{"formula": "bare TiN(100)", "case": "reaction [C8H17S]* + MoO2Cl2 → Cl* + [C8H17S]MoO2Cl* at a full inhibitor layer of 1-octanethiol (bound by OctSH → C8H17S* + ½ H2; 5.6 per nm²), less one molecule per cell,, 1.78 nm² cell, gas at 10 Pa", "xc": "transition-state theory on r2SCAN+rVV10", "remark": "not checked against measurements; from a constrained structure, not a true saddle; in the adsorbed product the ligand only bridges to the surface; other bonds change too; the reference layer relaxed to a lower form; the top may be a constrained point on the way into the layer; the top of the way in, as none of the reaction's own was located; with estimated vibrations", "log10 of the site-normalized net reaction rate in s⁻¹ at 250 °C, with competing channels neglected": -1.3, "log10 of the site-normalized net reaction rate in s⁻¹ at 400 °C, with competing channels neglected": -1.1, "log10 of the site-normalized net reaction rate in s⁻¹ at 550 °C, with competing channels neglected": -1.0}
{"formula": "OH-terminated a-HfO2 (6.7 groups/nm²) with WCl5 dissociatively chemisorbed as WCl4* + Cl*", "case": "reaction WCl4* + H2 → WHCl3* + HCl, surface cell area 1.19 nm², p = 10 Pa", "xc": "transition-state theory on ωB97M-V//r2SCAN+rVV10", "remark": "not checked against measurements; one patch of a glass that a learned potential made", "log10 of the site-normalized net reaction rate in s⁻¹ at 150 °C, with competing channels neglected": -13.9, "log10 of the site-normalized net reaction rate in s⁻¹ at 250 °C, with competing channels neglected": -10.8, "log10 of the site-normalized net reaction rate in s⁻¹ at 350 °C, with competing channels neglected": -8.6, "log10 of the site-normalized net reaction rate in s⁻¹ at 450 °C, with competing channels neglected": -7.1}
{"formula": "Ru(0001) (clean surface)", "case": "reaction Ru(tmm)(CO)3 → C7H5O3Ru* + H* (by C-H scission; Ru(tmm)(CO)3 = tricarbonyl(trimethylenemethane)ruthenium) at a full inhibitor layer of benzoic acid (bound by PhCOOH → C7H5O2* + ½ H2; 1.9 per nm²), surface cell area 1.57 nm², p = 10 Pa", "xc": "transition-state theory on rev-vdW-DF2//r2SCAN+rVV10", "remark": "not checked against measurements; assumes that the H is carried off; the inhibitors move aside, over an unknown barrier; with estimated vibrations", "log10 of the site-normalized net reaction rate in s⁻¹ at 150 °C, with competing channels neglected": -17.5, "log10 of the site-normalized net reaction rate in s⁻¹ at 250 °C, with competing channels neglected": -14.4, "log10 of the site-normalized net reaction rate in s⁻¹ at 350 °C, with competing channels neglected": -12.2}
{"formula": "Cu(111) (clean surface)", "case": "reaction MoO2(acac)2 → C10H13MoO6* + H* (by C-H scission; MoO2(acac)2 = bis(acetylacetonato)dioxomolybdenum), surface cell area 1.48 nm², p = 10 Pa", "xc": "transition-state theory on rev-vdW-DF2//r2SCAN+rVV10", "remark": "this method missed its lab check on sticking probabilities; assumes that the H is carried off; from a constrained structure, not a true saddle; with estimated vibrations", "log10 of the site-normalized net reaction rate in s⁻¹ at 150 °C, with competing channels neglected": 1.8, "log10 of the site-normalized net reaction rate in s⁻¹ at 250 °C, with competing channels neglected": 1.3, "log10 of the site-normalized net reaction rate in s⁻¹ at 350 °C, with competing channels neglected": 0.5, "log10 of the site-normalized net reaction rate in s⁻¹ at 450 °C, with competing channels neglected": 0.0}